| compound | space group | case | method | near-Fermi-level density of states (DOS, window half-width ≈ 0.2 eV) [states/eV per atom] |
|---|---|---|---|---|
| CSi3 | No. 156 | -1% biaxial strain parallel to (0001) | LDA | 0.184 |